Calculated properties

compound & symmetry & case & theory & result \\
\hline
C4H11NO2Se & Pmn21 & - & rVV10 & theoretical minimum direct band gap 3.193 eV \\
Hg5S2Te3 & I-4m2, No. 119 & [001], [110] shear strain component = +3.38% & r²SCAN & mean distance to the closest neighbouring atom 2.667 Å; shortest Te–neighbor distance in the first coordination shell 2.791 Å; longest Te bond length in the first coordination shell 2.855 Å \\
magnesium lead sulfide (MgPb4S5) & R-3m, No. 166 & uniaxial [11-20] strain of -1.5% & HSE06 & volume 24.5 Å3/atom \\
intermetallic Pt2NiCu3 & C2/m, No. 12 & - & r2SCAN+rVV10 & formation energy per atom -0.12 eV/atom \\
Ba2Lu2S5 & Ima2 & - & r²SCAN & CBM effective mass 0.45 m_0 \\
V3GeN & Cmcm & - & r²SCAN & density of states within about 0.2 eV of the Fermi energy 0.704 states/eV per atom \\
Mo2Ti3Hf2N7 & R3m & - & PBEsol & formation energy per atom -1.42 eV/atom \\
Pd2AuSn & P4/mmm & - & PBEsol & C13 154.9 GPa; C33 194.8 GPa; C44 53.23 GPa; Poisson's ratio (Hill) 0.396; polycrystalline longitudinal elastic wave velocity v_l 4.021 km s⁻¹; transverse wave speed c_T in a polycrystalline solid 1.666 km s⁻¹ \\